{"formula": "bcc Ta", "case": "Ta-vacancy-assisted migration of Ta-site Cr, path: the lowest for long-range travel", "xc": "GGA-PBEsol", "remark": "it may have changed its form; this method missed its lab check", "activation energy for migration in the most favorable orientation, (110) biaxial strain of -2% [eV]": 1.433}